Simulation summary

PBEsol on HSE06 geometries run on diamond cubic Si, selenium substitutional complexed with a tellurium substitutional, charge +1, spin 1/2, about C3v symmetry, nucleus: Si with 4 Si at 2.36 Å, 5.81 Å from the atom with the most spin, mean of 6 alike (remark: probably depends on the cell's size; sensitive to the k-mesh; the isotropic part lacks core polarization) finished: isotropic hyperfine interaction with the ²⁹Si nucleus = -15.8 MHz, anisotropic ²⁹Si hyperfine constant b (A∥ = a + 2b) = -0.32 MHz
DD-PBE0 on HSE06 geometries run on 4H-SiC [P63mc], P on Si's site next to Ti on Si's site, 4H polytype, charge 0, spin 1/2, on the quasi-cubic site of Si and the quasi-cubic site of Si, about C1 symmetry, nucleus: Si with 4 C at 1.87 to 1.90 Å, 3.03 Å from the atom with the most spin (remark: the isotropic part lacks core polarization) finished: isotropic hyperfine interaction with the ²⁹Si nucleus = -24.7 MHz, anisotropic ²⁹Si hyperfine constant b (A∥ = a + 2b) = -0.71 MHz